First-principles data

Calculations on interstitial H (charge -1; 3.7 Å into the amorphous HfO2 from the SiO2/HfO2 interface nearest the channel's lower face; nearest its centre are H at 0.0 Å, Hf at 2.0 Å and Hf at 2.1 Å) in a stack of HfO2/SiO2 on Si(110) with PBEsol on HSE06 geometries (remark: atoms' shifts narrowly missed their lab check; one small model of the interface; includes a wider rearrangement of the stack) yield an initial-state Hf 4f BE with the defect minus that without it, for one atom 2.0 Å from the defect center of 0.28 eV, an initial-state Hf 4f BE with the defect minus that without it, for one atom 2.1 Å from the defect center of -0.29 eV, an initial-state O 1s BE with the defect minus that without it, for one atom 2.4 Å from the defect center of -0.14 eV, an initial-state O 1s BE with the defect minus that without it, for one atom 2.5 Å from the defect center of -0.23 eV, an initial-state O 1s BE with the defect minus that without it, for one atom 2.6 Å from the defect center of 0.10 eV and an initial-state contribution to the defect-induced O 1s binding-energy shift ΔEB of an individual atom 2.7 Å from the defect center (algebraically lower of 2 distinct shifts at that distance) of -0.16 eV.